Computed values

When substitutional Ir on the Si site (Ir_Si) in quartz (SiO2) in P3221, trigonal (charge +1, atom: Si with 4 O at 1.59 to 1.69 Å, 3.2 Å from the defect) is calculated with r2SCAN ΔSCF (remark: such values missed their lab check; the frozen core may make Si's shifts 10 to 20% too large), the core-level Si 2p binding-energy shift (relative to the perfect crystal) is 1.01 eV, the initial-state part of the Si 2p shift (relative to the perfect crystal) is 1.25 eV and the final-state (screening) part of the Si 2p shift (relative to the perfect crystal) is -0.24 eV. We ran rev-vdW-DF2 on SiO* on Mo(321) (remark: this method missed its lab check on binding energies) and found that its harmonic free energy of adsorption at 10 Pa (200 °C) is -3.24 eV, its harmonic free energy of adsorption at 10 Pa (300 °C) is -2.98 eV and its harmonic free energy of adsorption at 10 Pa (400 °C) is -2.74 eV. We ran r2SCAN+rVV10 on aniline adsorbed on bare cubic TaN(100), distorted (molecular adsorption, coverage 0.65 nm⁻²) (remark: the thin slab distorts; the surface is metastable, as it has a lower form) and found that its deformation energy of the surface is 0.88 eV, its deformation energy of the adsorbate is 2.42 eV, its interaction energy of the deformed adsorbate and surface is -5.64 eV and its nonlocal dispersion term of the adsorption energy is -0.73 eV. We ran PBE0-D3(BJ)//ωB97X-D3(BJ) on the gas-phase ion-pair formation e⁻ + AuCl(CNMe) → AuCl⁻ + CNMe⁺ + e⁻ (CNMe: methyl isocyanide) (remark: not checked against measurements) and found that its thermochemical threshold energy at 0 K is 12.01 eV. When a pair of neutral W and Bi atoms in vacuum (positive sign corresponds to δ+ on Bi, lowest electronic state obtained) is calculated with scalar-relativistic r2SCAN, the dipole moment (1 Å apart) is -0.77 D, the dipole moment (1.1 Å apart) is -1.10 D, the dipole moment (1.2 Å apart) is -1.13 D, the dipole moment (1.3 Å apart) is 0.29 D, the dipole moment (1.4 Å apart) is 0.50 D and the dipole moment (1.5 Å apart) is 0.77 D. We ran r2SCAN with HSE06 band edges on F on O's site in Dy2O3 in Ia-3 (with the pure elements as reservoirs) (remark: the guest's 4f shell is frozen; not checked against measurements) and found that its formation energy with Fermi level in mid gap is -1.21 eV and its most stable charge with Fermi level in mid gap is 1 e. We ran HSE06 hybrid DFT on Sn adatom on free-standing monolayer 2H-WS2 (remark: such values missed their lab check) and found that its transition level above valence band (+2/+1) is -0.15 eV, its transition level below conduction band (+2/+1) is 2.51 eV, its transition level relative to the vacuum level (+2/+1) is -6.26 eV, its transition level above valence band (+1/0) is 1.10 eV, its transition level below conduction band (+1/0) is 1.26 eV and its transition level relative to the vacuum level (+1/0) is -5.01 eV. When Ca-Mo co-doped m-ZrO2 (P21/c), 3.12 cat% Ca and 3.12 cat% Mo (unstressed, disorder represented by a single Zr30CaMoO64 quasirandom cell) is calculated with DFT (PBEsol) (remark: not checked against measurements), the calculated band gap (counting any defect levels) is 1.77 eV. When SiH2I2 adsorbate on the clean (111) surface of copper (coverage 1.14 per nm², reacted: split into SiH2I (on Cu) and I (on Cu), 1 I-Si bond opened) is calculated with vdW-DF2 (remark: the same calculation in r2SCAN+rVV10 missed its lab check; other products may be lower), the reactive adsorption energy from the gas (negative if exothermic) is -1.06 eV. We ran scalar-relativistic LDA on a pair of neutral O and Cr atoms in vacuum (lowest-energy electronic solution found, head-on encounter, energy as ECM) (remark: not checked against measurements) and found that its distance of closest approach (at 1 eV) is 1.180 Å, its distance of closest approach (at 3 eV) is 1.145 Å, its distance of closest approach (at 10 eV) is 1.055 Å, its distance of closest approach (at 30 eV) is 0.911 Å, its distance of closest approach (at 100 eV) is 0.719 Å and its distance of closest approach (at 300 eV) is 0.550 Å. We ran r2SCAN+rVV10 on ZrO2 in the monoclinic P21/c phase with cation-site fractions of 6.25% Gd and 3.12% Ce and a compensating O-site vacancy fraction of 1.56% (unstressed, disorder represented by a single Zr29Gd2CeO63 quasirandom cell) (remark: not checked against measurements) and found that its shortest edge of the pseudocubic cell is 5.160 Å, its middle edge of the pseudocubic cell is 5.254 Å and its longest edge of the pseudocubic cell is 5.309 Å. When SiF3I_ads → SiF2I_ads + F_ads on silicon-terminated Mo3Si(110) is calculated with harmonic transition-state theory on RPBE//rev-vdW-DF2 (remark: DFT didn't follow the whole path), the log10 of the backward rate constant in s⁻¹ (300 °C, per site at unit coverages) is -3.4 and the log10 of the reaction probability per collision from the gas (300 °C) is -14.4. We ran PBE0-D3(BJ)//ωB97X-D3(BJ) on the gas-phase dissociation Ta(SiMe3)F4 → Ta(SiMe3)F3 + F (remark: not checked against measurements) and found that its bond dissociation energy at 0 K is 5.97 eV. We ran r2SCAN + T-matrix and Boltzmann transport on Ni on Ge's site in zinc-blende GeSi in F-43m (ordered model, neutral) (remark: this method missed its lab check; rough, as its electronic state depends on the k-points; the real, disordered material conducts heat much less well) and found that its lattice thermal conductivity at 300 K (1e17 defects/cm³) is 123 W/(m K), its lattice thermal conductivity at 300 K (1e18 defects/cm³) is 104 W/(m K), its lattice thermal conductivity at 300 K (1e19 defects/cm³) is 65.5 W/(m K) and its lattice thermal conductivity at 300 K (1e20 defects/cm³) is 24.4 W/(m K). When polar orthorhombic (Pca21) ZrO2 with Si on 6.25% of the cation sites (stress-free, one quasi-random Zr30Si2O64 cell, uniform polarization reversal through the tetragonal structure) is calculated with r2SCAN+rVV10 (remark: not checked against measurements; the reversed state isn't stable), the barrier to reach the tetragonal phase is 6.7 meV per formula unit. When the adsorbed product of the step O-H* + HfI4 → O-HfI3* + HI on (0001)-oriented α-Al2O3 with its surface hydroxylated to 15.3 bridging OH per nm² (at a coverage of 0.73/nm²) is calculated with r2SCAN on r2SCAN+rVV10 geometries (remark: the product may have lower forms), the shift of the vacuum level by the adsorbate (relative to the adsorbate-free surface) is 1.76 eV. When the gas-phase dissociative electron attachment e⁻ + Ta(O)H(OiPr)2 → TaO(OiPr)2 + H⁻ is calculated with ωB97M-V//ωB97X-D3(BJ) (remark: not checked against measurements), the thermochemical threshold energy at 0 K is 2.74 eV. When the gas-phase dissociative ionization e⁻ + Mo(OMe)3 → Mo(OMe)2 + OCH3⁺ (rearranged) + 2 e⁻ is calculated with PBE0-D3(BJ)//ωB97X-D3(BJ) (remark: not checked against measurements; a ground state's spin is unsure), the thermochemical threshold energy at 0 K is 11.48 eV. When the gas-phase reaction SiCl2(CH3)2 → SiCl(CH2)(CH3) + HCl is calculated with transition-state theory on PBE0-D3(BJ) with Lindemann falloff (remark: the same calculation in ωB97M-V missed its lab check on main-group rates; the saddle lies below the separated products), the log10 of the rate constant in s⁻¹ (300 °C, in 100 Pa of N2) is -14.6. We ran B3LYP-D4/C-PCM on the intermediate in the aqueous oxidation of the Si-H bond of Si(SiH3)(PH2)(OH)-H (a cluster model of silicon with phosphorus) by HO2⁻ (3 further explicit waters, etchant at 1 mol/L, multistep oxidation; at this point: adduct) and found that its Si-H distance (bond to the leaving group) is 1.494 Å. When the reaction Si-H* + RuO4 → Si-(RuO4·H)* on H-terminated 4H-SiC(0001) (one H per surface Si atom) (0.98 nm² supercell) is calculated with HSE06-D3(BJ)//r2SCAN+rVV10 (remark: not checked against measurements; on the hexagonally stacked one of this polytype's two terraces), the reaction energy (from the separated reactants to the adsorbed products) is -3.86 eV. We ran PBEsol + Boltzmann transport with a constant mean free path on Sc4BCl6 in Pbam (r2SCAN structure, axes c < a < b) (remark: not checked against measurements) and found that its transverse orbital magnetoresistance Δρ/ρ (averaged over three axes, with field times mean free path at 100 T nm) is 0.39 %, its transverse orbital magnetoresistance Δρ/ρ (averaged over three axes, with field times mean free path at 1000 T nm) is 21 %, its longitudinal orbital magnetoresistance Δρ/ρ (averaged over three axes, with field times mean free path at 100 T nm) is 0.26 % and its longitudinal orbital magnetoresistance Δρ/ρ (averaged over three axes, with field times mean free path at 1000 T nm) is 9.6 %. We ran DD-PBE0 on nitrogen substituting for oxygen in amorphous InGaZnO4 (O site originally coordinated by Ga (1.83 Å) and two Zn (1.93 and 1.96 Å)) (remark: a learned potential made the glass; not checked against measurements, and a related check on crystals missed; a single hole may be bound too weakly; one site in one model; includes a lasting rearrangement of the glass) and found that its transition level below conduction band (+1/0) is 1.91 eV and its transition level above valence band (+1/0) is 1.62 eV. We ran DFT (PBEsol) on CaZrO3 in its perovskite form (pseudomorphic (001) layer, equibiaxial strain +1%, crystal symmetry P21/m, pseudocubic axis convention a ≤ b) (remark: the same calculation in r2SCAN+rVV10 missed its lab check; r2SCAN+rVV10 missed a lab check of how strain shifts anatase's soft mode) and found that its soft-mode frequency along a is 116 cm-1, its soft-mode frequency along b is 75 cm-1, its soft-mode frequency along c is 167 cm-1, its soft-mode share of the ionic permittivity along a is 0.22, its soft-mode share of the ionic permittivity along b is 0.71 and its soft-mode share of the ionic permittivity along c is 0.12. We ran ωB97M-V/SMD//B3LYP-D4 with 12 explicit outer waters and a learned potential's vibrations on the aqueous conversion of HSO3⁻ (singlet, protonated at O) to HSO3⁻ (singlet, protonated at S) (ligand, in any protonation state: sulfite) (remark: not checked against measurements; unsure by about 10 kJ/mol) and found that its standard Gibbs energy change at 25 °C is 15.0 kJ/mol. We ran PBE0-D3(BJ)//ωB97X-D3(BJ) on the gas-phase dissociative ionization e⁻ + Te(NHMe)2 → Te(NHMe) + NHMe⁺ (rearranged) + 2 e⁻ (remark: not checked against measurements) and found that its thermochemical threshold energy at 0 K is 8.04 eV. When a pair of neutral Hg and Pb atoms in vacuum (lowest-lying electronic state obtained) is calculated with scalar-relativistic r2SCAN, the energy of the next electron configuration found above the lowest (0.6 Å apart) is 0.53 eV, the energy of the next electron configuration found above the lowest (1.2 Å apart) is 0.66 eV, the energy of the next electron configuration found above the lowest (1.3 Å apart) is 0.47 eV, the energy of the next electron configuration found above the lowest (1.4 Å apart) is 0.77 eV, the energy of the next electron configuration found above the lowest (1.8 Å apart) is 0.95 eV and the energy of the next electron configuration found above the lowest (2 Å apart) is 0.93 eV. We ran optB88-vdW//rev-vdW-DF2 on the dissociation of adsorbed SiF3 into adsorbed SiF2 and F on W(110) (remark: the same calculation in rev-vdW-DF2 missed its lab check) and found that its activation barrier from the adsorbed reactant is 0.62 eV. We ran HSE06-D3(BJ)//r2SCAN+rVV10 on the reaction H* + H* → H2(g) (recombinative desorption) at the two atoms of one dimer (Si-H and Si-H) on otherwise clean Si(001)-2×1, with one Sn atom in the nearest like top site that isn't bonded to the site (2.36 nm² cell) (remark: not checked against measurements) and found that its reaction energy (to the separated products) is 1.98 eV, its reaction energy (to the adsorbed products, before desorption) is 1.88 eV and its desorption energy of the gaseous product is 0.10 eV. We ran rev-vdW-DF2 on the dissociation of adsorbed CH3I into adsorbed CH3 and I on Ir(111) and found that its C-I distance in the transition state (breaking bond) is 2.63 Å, its magnitude of the transition state's imaginary frequency (rigid slab) is 384 cm-1, its net Bader charge on the adsorbate in the transition state is 0.18 e and its zero-point correction to the forward barrier is -0.09 eV. We ran PW6B95-D3(BJ)//ωB97X-D3(BJ) on gas-phase ligand exchange between SiH(CH3)3 and Zn(C2H5)2 to form SiH(CH2CH3)(CH3)2 and Zn(C2H5)(CH3) (remark: not checked against measurements) and found that its reaction enthalpy at 298 K is -8.6 kJ/mol. We ran B3LYP-D4/C-PCM with no outer waters on SiO(H2SiO4)(OH)2²⁻ (aq) (tetrahedral, singlet, ligand bound by 1 O, protonated at O ×2; ligand, in any protonation state: silicate) and found that its bond length from Si to the ligand's O is 1.672 Å, its bond length from Si to oxo is 1.572 Å, its shortest bond length from Si to hydroxide is 1.666 Å and its longest bond length from Si to hydroxide is 1.683 Å.